Simulation summary

* Ba2Bi2O5 (P21/c): WC electron effective mass 0.67 mₑ
* Li2PNO2 (Cmc21), (010) in-plane biaxial strain of +3%: DFT (PBE) electron effective mass 0.58 mₑ